gas-phase dissociative electron attachment e⁻ + Hdmpd → CH3C(CH)CH3 + CH3CCH2⁻, parent molecule: 2,4-dimethyl-1,3-pentadiene by B2GP-PLYP-D3(BJ)//ωB97X-D3(BJ) (remark: not checked against measurements) → thermochemical threshold energy at 0 K 4.12 eV
gas-phase dissociative electron attachment e⁻ + MoMeCl2 → MoCl2 + CH3⁻ by PBE0-D3(BJ)//ωB97X-D3(BJ) (remark: not checked against measurements) → thermochemical threshold energy at 0 K 2.53 eV
gas-phase ion-pair formation e⁻ + AsCl2(NHtBu) → AsCl2⁻ + NHtBu⁺ (rearranged) + e⁻ by ωB97M-V//ωB97X-D3(BJ) (remark: not checked against measurements; a ground state's spin is unsure) → thermochemical threshold energy at 0 K 5.96 eV
ion-pair production in the gas phase (e + MoOFCl → MoOF⁺ + Cl⁻ + e) by CCSD(T)//ωB97X-D3(BJ) (remark: not checked against measurements; some of this molecule's thresholds have a large triples correction) → thermochemical threshold energy at 0 K 9.30 eV